Computed values

Lu2BeO4 in P21
functional: r2SCAN meta-GGA
density: 8.98 g/cm³
cohesive energy: 6.86 eV/atom

SnFeCeH<sub>2</sub> in Cmcm
functional: r2SCAN meta-GGA
net moment: 0.00 μB/atom

CdBa<sub>3</sub>N in Cmcm
functional: r2SCAN meta-GGA
energy of formation: -0.39 eV/atom

IrBi4I2 in I4/m, #87
functional: r²SCAN+rVV10
density: 8.74 g/cm³
energy above competing phases: 51 meV/atom
cohesive energy: 3.13 eV/atom
states at Fermi level: 0.30 per eV per atom

TaSeS in P63mc
functional: r²SCAN+rVV10
theoretical band gap: 0.00 eV
expt.: TaSeS (1T, P-3m1): band gap 0 eV (a metal, no gap)

Na<sub>2</sub>BaMgP<sub>2</sub>O<sub>8</sub> in P-3
functional: r2SCAN meta-GGA
net moment: 0.00 μB/atom

MoGdB<sub>3</sub> in P2<sub>1</sub>/m
functional: GGA-PBE
shear modulus: 145.9 GPa
Young's modulus: 349 GPa

O1-NiO2 in P-3m1
functional: r2SCAN meta-GGA
density: 4.90 g/cm³
cohesive energy: 4.33 eV/atom

Pb<sub>2</sub>Pt in I4/mcm
functional: r²SCAN+rVV10
density: 14.43 g/cm³
energy above competing phases: 45 meV/atom
cohesive energy: 4.28 eV/atom
states at Fermi level: 0.46 per eV per atom

CaBeC<sub>2</sub>O<sub>6</sub> in C222<sub>1</sub>
functional: HSE06 hybrid DFT
volume: 13.7 Å³/atom

SnHgCa in P6<sub>3</sub>/mmc
functional: r2SCAN meta-GGA
energy of formation: -0.53 eV/atom

CaGeSi<sub>3</sub> in R3m
functional: r2SCAN meta-GGA
density: 3.02 g/cm³
energy above competing phases: 28 meV/atom
cohesive energy: 4.27 eV/atom
states at Fermi level: 0.06 per eV per atom

Li10Mn8Ni9Ge9 in I-4m2
functional: r2SCAN meta-GGA
net moment: 0.89 μB/atom

half-Heusler PdYSb
functional: HSE06 hybrid DFT
theoretical band gap: 0.44 eV

Tl<sub>4</sub>TeO<sub>5</sub> in P2<sub>1</sub>
functional: HSE06 hybrid DFT
theoretical band gap: 2.46 eV

Al<sub>3</sub>O<sub>6</sub>B in P-3
functional: r²SCAN+rVV10
volume: 8.7 Å³/atom